DFT results

1. gamma′-Fe3PdN: r2SCAN lattice parameter a 3.848 angstrom, density 8.389 g/cm3, average nearest-neighbour interatomic distance 2.084 angstrom; vs experiment: a = 3.866 Å (perovskite-like, M on 1a corner site)
2. Cu3AgCl4 in I-42m: PBEsol E_f -0.41 eV per atom
3. MoPd4 in I4/m, +1% biaxial strain in the (001) plane: LDA (VWN) electronic density of states near the Fermi level (within about 0.2 eV) 0.825 states/eV per atom
4. In2AlBN4 in I-4, +2% uniaxial strain along [110], other dimensions held: r2SCAN average nearest-neighbour interatomic distance 1.798 angstrom, shortest In–neighbor distance in the first coordination shell 2.161 angstrom, longest center-to-vertex distance in the In coordination polyhedron 2.226 angstrom
5. CaZrP2O8 in P-3m1: r2SCAN (remark: without LO-TO splitting) highest optical phonon frequency at Γ 1217 cm-1
6. Ga3Al2N2As3 in I-4m2: PET-MAD-S 1.6 (machine-learned potential) volume 17.3 Å3/atom
7. CsGaSe2 in C2/c: PBEsol mean clamped-ion dielectric constant 4.583, direction-averaged n(0) 2.141
8. Pb2ZnSnSe4 in P2/m: HSE06 electronic density of states near the Fermi level (within about 0.2 eV) 0.026 states/eV per atom
9. InSnTe3 in P-31m: HSE06+D3(BJ) volume 32.1 Å3/atom
10. Ga4AlN5 in I-4m2, at 8 GPa: r2SCAN lattice parameter a 3.130 angstrom, c lattice constant 22.08 angstrom, density 5.772 g/cm3, average nearest-neighbour interatomic distance 1.909 angstrom, shortest Al–neighbor distance in the first coordination shell 1.873 angstrom, longest center-to-vertex distance in the Al coordination polyhedron 1.873 angstrom
11. Pb2Sn2S3Se in R-3m: r2SCAN lattice parameter a 4.204 angstrom, c lattice constant 41.20 angstrom, density 6.532 g/cm3, average nearest-neighbour interatomic distance 2.954 angstrom, shortest Se–neighbor distance in the first coordination shell 3.003 angstrom, longest center-to-vertex distance in the Se coordination polyhedron 3.003 angstrom
12. BaMgHg2Al2 in P-3m1, on the lattice of BaMgAu2Al2: r2SCAN average nearest-neighbour interatomic distance 2.824 angstrom, ⟨dNN⟩ (Hg site, 7-fold coordination) 2.843 angstrom
13. CsYSTe in R3m: HISS volume 33.7 Å3/atom
14. Ta2In in I4/mmm: LDA electronic density of states near the Fermi level (within about 0.2 eV) 0.704 states/eV per atom, mean magnitude of the group velocity on the Fermi surface 3.918 10⁵ m/s
15. Ge7S5Se2 in R-3m: LDA (remark: doubtful: it includes the strain energy of another functional's geometry) E_f -0.31 eV per atom
16. Mg4VO5 in I4/m: PBEsol (remark: not the ground state) volume 9.4 Å3/atom
17. Sb2Ge2O7 in C2/m, at p = 12 GPa: r2SCAN+SOC volume 11.5 Å3/atom
18. MgInNO in Pmc21: PBEsol softest optical mode frequency at q = 0 (negative if unstable) 77.85 cm-1
19. HfZr5Rh4Cu2 in I4mm, +1.5% biaxial strain in the (110) plane: HSE06 volume 17.5 Å3/atom
20. Cd4ZnSTe4 in R3m: r2SCAN+SOC volume 31.8 Å3/atom
21. Si2N2O in Cmc21, applied [001]–[100] shear of +3.38%: r2SCAN calculated smallest direct gap 5.593 eV
22. MgZrN2 in Pnma, constrained to the MgTiN2 lattice: Hartree-Fock calculated electronic band gap 9.40 eV
23. HfH2SeS in C2/m: HSE06+D3(BJ) B0 21 GPa
24. W3S8O in Cmmm: PBEsol volume 26.0 Å3/atom